Vacancy-mediated Pt diffusion in AlNi (space group Pm-3m, #221) (occupying the Al lattice site, associated with a missing Al atom) was studied in optB86b-vdW on r²SCAN geometries (remark: not checked against measurements), where its vacancy–solute binding energy, positive for attraction equals 0.34 eV.
Vacancy-mediated Ti diffusion in Al2Cu (space group I4/mcm, #140) (occupying the Al lattice site, associated with a missing Al atom) was studied in DFT (r2SCAN) (remark: not checked against measurements), where its vacancy–solute binding energy, positive for attraction equals 0.79 eV.
Vacancy-mediated Li diffusion in Ti5Si3 (space group P63/mcm, #193) (occupying the Ti lattice site, associated with a missing Ti atom) was studied in optB86b-vdW on r²SCAN geometries (remark: not checked against measurements), where its vacancy–solute binding energy, positive for attraction equals 0.08 eV.
Within optB86b-vdW on r²SCAN geometries, vacancy-mediated Cu diffusion in TaSi2 (space group P6222, #180) (occupying the Si lattice site, associated with a missing Si atom) (remark: not checked against measurements) is found to have a vacancy–solute binding energy, positive for attraction of -0.12 eV.
Vacancy-mediated W diffusion in NiSi (space group Pnma, #62) (Ni sublattice, paired with V_Ni, lattice parameters b < a < c) was studied in RPBE on r²SCAN geometries (remark: not checked against measurements), where its vacancy–solute binding energy, positive for attraction equals 0.06 eV.
Within RPBE on r²SCAN geometries, Co migration by the vacancy mechanism in TiN (space group Fm-3m) (on N's site, paired with a vacancy of N) (remark: not checked against measurements) is found to have a vacancy–solute binding energy, positive for attraction of 0.03 eV.
Within optB86b-vdW on r²SCAN geometries, vacancy-mediated Co diffusion in TiSi2 (space group Fddd, #70) (on the Ti sublattice, in a pair with one Ti vacancy, cell setting with a < b < c) (remark: not checked against measurements; a structure wasn't relaxed in its final electronic state) is found to have a vacancy–solute binding energy, positive for attraction of 0.43 eV.
Ag migration by the vacancy mechanism in TiC (space group Fm-3m) (on Ti's site, paired with a vacancy of Ti) was studied in RPBE on r²SCAN geometries (remark: not checked against measurements), where its vacancy–solute binding energy, positive for attraction equals 2.32 eV.
Vacancy-mediated Li diffusion in HfN (space group Fm-3m, #225) (occupying the Hf lattice site, associated with a missing Hf atom) was studied in optB86b-vdW on r²SCAN geometries (remark: not checked against measurements), where its vacancy–solute binding energy, positive for attraction equals 0.00 eV.
Within DFT (r2SCAN), vacancy-mediated Na diffusion in WC (space group P-6m2, #187) (occupying the W lattice site, associated with a missing W atom) (remark: not checked against measurements; may not be converged with the cell's size) is found to have a vacancy–solute binding energy, positive for attraction of 1.02 eV.
Within RPBE on r²SCAN geometries, W migration by the vacancy mechanism in MoSi2 (space group I4/mmm) (on Mo's site, paired with a vacancy of Mo) (remark: not checked against measurements; may not be converged with the cell's size; a structure wasn't relaxed in its final electronic state) is found to have a vacancy–solute binding energy, positive for attraction of 0.04 eV.
Fe migration by the vacancy mechanism in RuAl (space group Pm-3m) (on Al's site, paired with a vacancy of Al) was studied in RPBE on r²SCAN geometries (remark: not checked against measurements; the vacancy wasn't relaxed in its final electronic state), where its vacancy–solute binding energy, positive for attraction equals -0.02 eV.
Within DFT (r2SCAN), vacancy-mediated Al diffusion in ZrN (space group Fm-3m, #225) (occupying the Zr lattice site, associated with a missing Zr atom) (remark: not checked against measurements) is found to have a vacancy–solute binding energy, positive for attraction of 0.30 eV.
Within RPBE on r²SCAN geometries, vacancy-mediated Ru diffusion in Ta2N (space group P-31m, #162) (occupying the Ta lattice site, associated with a missing Ta atom) (remark: not checked against measurements) is found to have a vacancy–solute binding energy, positive for attraction of 0.57 eV.
Vacancy-mediated W diffusion in TaC (space group Fm-3m, #225) (occupying the Ta lattice site, associated with a missing Ta atom) was studied in optB86b-vdW on r²SCAN geometries (remark: not checked against measurements), where its vacancy–solute binding energy, positive for attraction equals 0.14 eV.
W migration by the vacancy mechanism in Nb4N3 (space group I4/mmm) (on Nb's site, paired with a vacancy of Nb) was studied in RPBE on r²SCAN geometries (remark: not checked against measurements), where its vacancy–solute binding energy, positive for attraction equals 0.12 eV.
Within optB86b-vdW on r²SCAN geometries, vacancy-mediated Au diffusion in AlTiN2 (space group I41/amd, #141) (ordered alloy, substitutional on the N site, paired with a N vacancy) (remark: not checked against measurements) is found to have a vacancy–solute binding energy, positive for attraction of 1.02 eV.
Vacancy-mediated Co diffusion in Ta2C (space group P-3m1, #164) (occupying the Ta lattice site, associated with a missing Ta atom) was studied in DFT (r2SCAN) (remark: not checked against measurements), where its vacancy–solute binding energy, positive for attraction equals 0.72 eV.
Vacancy-mediated Li diffusion in ScAl3 (space group Pm-3m, #221) (occupying the Al lattice site, associated with a missing Al atom) was studied in RPBE on r²SCAN geometries (remark: not checked against measurements), where its vacancy–solute binding energy, positive for attraction equals -0.09 eV.
Within optB86b-vdW on r²SCAN geometries, vacancy-mediated Al diffusion in MoP (space group P-6m2, #187) (occupying the P lattice site, associated with a missing P atom) (remark: not checked against measurements) is found to have a vacancy–solute binding energy, positive for attraction of -0.02 eV.
Within PBEsol on r²SCAN geometries, vacancy-mediated Si diffusion in W2C (space group P-31m, #162) (occupying the W lattice site, associated with a missing W atom) (remark: not checked against measurements) is found to have a vacancy–solute binding energy, positive for attraction of 0.90 eV.
Within PBEsol on r²SCAN geometries, vacancy-mediated Co diffusion in Mo2C (space group Pbcn, #60) (replacing molybdenum, paired with a molybdenum vacancy, with a < c < b) (remark: not checked against measurements) is found to have a vacancy–solute binding energy, positive for attraction of 0.43 eV.
Vacancy-mediated W diffusion in NbC (space group Fm-3m, #225) (occupying the Nb lattice site, associated with a missing Nb atom) was studied in RPBE on r²SCAN geometries (remark: not checked against measurements; the ideal crystal is unstable in this method), where its vacancy–solute binding energy, positive for attraction equals 0.23 eV.
Within DFT (r2SCAN), vacancy-mediated Co diffusion in AlTi2C (space group P63/mmc, #194) (occupying the Al lattice site, associated with a missing Al atom) (remark: not checked against measurements) is found to have a vacancy–solute binding energy, positive for attraction of 0.20 eV.
Within DFT (r2SCAN), vacancy-mediated W diffusion in AlTa2C (space group P63/mmc, #194) (occupying the Al lattice site, associated with a missing Al atom) (remark: not checked against measurements) is found to have a vacancy–solute binding energy, positive for attraction of -0.01 eV.
Within PBEsol on r²SCAN geometries, vacancy-mediated Ni diffusion in TaN (space group P-6m2, #187) (occupying the N lattice site, associated with a missing N atom) (remark: not checked against measurements; may not be converged with the cell's size) is found to have a vacancy–solute binding energy, positive for attraction of 1.01 eV.
Ge migration by the vacancy mechanism in Ti2N (space group P42/mnm) (on Ti's site, paired with a vacancy of Ti) was studied in PBEsol on r²SCAN geometries (remark: not checked against measurements; the host rearranges differently round the pair and the lone vacancy), where its vacancy–solute binding energy, positive for attraction equals 1.27 eV.
Vacancy-mediated Ni diffusion in MoN (space group Pnma, #62) (Mo-site substitution plus Mo vacancy, b < c < a cell convention) was studied in RPBE on r²SCAN geometries (remark: not checked against measurements; the perfect host can distort, which makes this less sure), where its vacancy–solute binding energy, positive for attraction equals 0.39 eV.